Computed values

Formula & Space group & Case & experiment & Functional & Remark & Ionization energy [eV] \\
\hline
rhombohedral Al7S10(11-20) slab & R32 & outermost layer 2 S, subsurface 2 Al, from the bulk band edges & - & r²SCAN & - & 6.93 \\
CaGeO3 wollastonite & P-1 & (010) surface, ending in Ge over CaO, from the bulk band edges & - & HSE & - & 6.93 \\
Sc2S3 & Fddd & (001) surface, ending in ScS2 over Sc2S2, from the bulk band edges & - & HSE & - & 5.86 \\
triclinic SnZnCu2SeS3(11-1) slab & P1 & outermost layer S, subsurface CuZn, from the bulk band edges & - & r²SCAN & - & 5.62 \\
huntite-type YGa3(BO3)4 & R32 & (11-23) surface, ending in O over 2 O, from the bulk band edges & - & r²SCAN & - & 7.53 \\
monoclinic Sc2GeO5(001) slab & C2/c & outermost layer a half layer of Sc, subsurface O, O, 2 O, Sc, GeO, GeO, Sc, 2 O, O, O and 2 Sc, from the bulk band edges & - & r²SCAN & - & 6.07 \\
tetragonal Ga3CuP2Se2(114) slab & P-4m2 & outermost layer Ga3CuP2Se2, subsurface Ga3CuP2Se2, from the bulk band edges & - & HSE & - & 5.41 \\
monoclinic BiLuO3(11-1) slab & C2/c & outermost layer O, subsurface BiO, from the bulk band edges & - & HSE & - & 7.60 \\
orthorhombic Cd2MgO3(110) slab & Cmc2_1 & outermost layer MgCdO, subsurface O, from the bulk band edges & - & r²SCAN & - & 5.91 \\
Ag2Al2Te3Se & C2 & (110) surface, ending in Se over Al, from the bulk band edges & - & HSE & - & 5.84 \\
T′-neodymium cuprate(101) slab & - & outermost layer O, subsurface Nd, from the bulk band edges & - & r²SCAN & 4f levels left out & 4.85 \\
monoclinic InSb3S6(001) slab & P2_1/m & outermost layer S, subsurface Sb and S, from the bulk band edges & - & r2SCAN+rVV10 & - & 5.81 \\
tetragonal GaIn3Sb4(110) slab & I-42m & outermost layer Sb, subsurface 2 In, from the bulk band edges & - & r2SCAN+rVV10 & - & 4.66 \\
orthorhombic Ca2Ta2O7 (calcium pyrotantalate) & Cmc2_1 & (010) slab, outermost layer CaO, subsurface O, from the bulk band edges & - & r²SCAN & - & 6.81 \\
tetragonal Bi2DyO4Br(001) slab & P4/mmm & outermost layer a half layer of Br, subsurface Bi, from the bulk band edges & - & HSE & 4f levels left out & 7.37 \\
triclinic C16H15CdClN2O2S(010) slab & P-1 & outermost layer H, subsurface H (out of CH), C (out of CH), H, 3 H, H and 3 C, from the bulk band edges & - & HSE & - & 5.34 \\
cubic Zn3CdTe4(110) slab & P-43m & outermost layer CdZnTe2, subsurface Te, from the bulk band edges & - & r2SCAN+rVV10 & - & 5.38 \\
monoclinic Cs3TiCl6 (cesium hexachlorotitanate(III)) & C2/c & (111) slab, outermost layer Cs, subsurface Cs and Cl, from the bulk band edges & - & r2SCAN+U+rVV10 & - & 4.26 \\
Cu2InAlSe4 & I-4 & (101) surface, ending in Se over In, Se and Al, from the bulk band edges & - & HSE & - & 5.82 \\
HfTi2Pd4Sb4 & I-42m & (001) surface, ending in half a plane of Pd over HfSb2, from the bulk band edges & - & HSE & - & 4.75 \\
rhombohedral GeSbTe3(10-17) slab & R-3 & outermost layer a half layer of Te, subsurface Te (out of SbTe), Ge, Sb (out of SbTe), Te, a half layer of Te and Te, from the bulk band edges & - & HSE & - & 4.87 \\
cubic AlRhFeTi(100) slab & F-43m & outermost layer TiAl, subsurface FeRh, from the bulk band edges & - & r²SCAN & - & 4.10 \\
monoclinic ScYTe3(10-1) slab & P2_1/m & outermost layer Te, subsurface Te and Sc, from the bulk band edges & - & r2SCAN+rVV10 & - & 5.32 \\
wurtz-kesterite FeAg2SiS4(010) slab & - & outermost layer S, subsurface AgFeS, from the bulk band edges & - & HSE & - & 6.66 \\
tetragonal ZnBa3ON2(100) slab & P4/mmm & outermost layer a half layer of Ba2O, subsurface BaZnN2, from the bulk band edges & - & r²SCAN & The ionisation energy lies outside the usual range, so it may be wrong & 1.47 \\
monoclinic C14H14Cl2N4Zn(10-1) slab & P2_1 & outermost layer H, subsurface H, from the bulk band edges & - & HSE & - & 6.75 \\
hexagonal In2BP3O12(10-12) slab & P6_3/m & outermost layer O (out of InO), subsurface a half layer of O, a half layer of O, a half layer of O, a half layer of O, P, P, In (out of InO) and 2 O, from the bulk band edges & - & HSE & - & 10.54 \\
3R-WSe2 & R3m & (0001) surface, ending in Se over W, from the bulk band edges & WSe2 (P63/mmc): ionisation energy = 5.3 eV ((0001) face, photoemission) & HSE & - & 5.12 \\
triclinic Na2IrO6H6(001) slab & P-1 & outermost layer OH, subsurface Na, from the bulk band edges & - & r2SCAN+rVV10 & - & 3.25 \\
triclinic Mn3Nd2Sb4S12(01-1) slab & P-1 & outermost layer S, subsurface Sb, from the bulk band edges & - & r²SCAN & 4f levels left out & 5.16 \\
BaLa2PtO5 & P4/mbm & (101) surface, ending in La over 2 O, from the bulk band edges & - & HSE & - & 4.49 \\
C12H8Ag2FeN8 & C2/c & (001) surface, ending in half a plane of Ag over CH, from the bulk band edges & - & HSE & - & 5.89 \\